DFT results

compound; symmetry; theory; ⟨V_Bader⟩(C) [Å³]; ⟨V_Bader⟩(H) [Å³]; ⟨V_Bader⟩(O) [Å³]; ⟨V_Bader⟩(Br) [Å³]
C20H13BrO5; P-1, #2; r2SCAN+rVV10; 9.4; 6.1; 15.3; 34.2